Calculated properties

PET-OMat-S (machine-learned potential) predicts that AgHf2Zn2 (space group P4/mbm, no. 127) has a cell volume per atom of 18.2 Å³ per atom.
r2SCAN+rVV10 predicts that a chlorine-on-fluorine substitution (next to 1 V) in Cs2F4V (space group I4/mmm, no. 139) (1 of 20 replaced) (remark: not the ground state) has a total magnetization of the cell of 15 Bohr magnetons and a maximum site-projected spin moment of 2.407 Bohr magnetons.
DFT-LDA gives the (100) surface of NiRh2Ta (space group I4/mmm, no. 139) (film thickness 7.7 Å) a near-Fermi-level density of states (DOS, window half-width ≈ 0.2 eV) of 0.898 states/eV per atom.
PET-OMat-S (machine-learned potential) gives the (110) surface of Fe2IrZr3 (space group P4/mmm, no. 123) (film thickness 4.5 Å) a γ_surf of 1.50 J/m2.